DFT results

formula & symmetry & functional & lowest optical vibration at Γ [cm⁻¹] & highest vibration at Γ, with the longitudinal shift [cm⁻¹] \\
\hline
Hg$_2$PCl$_2$ & C2/m & r2SCAN+rVV10 & 29 & 477 \\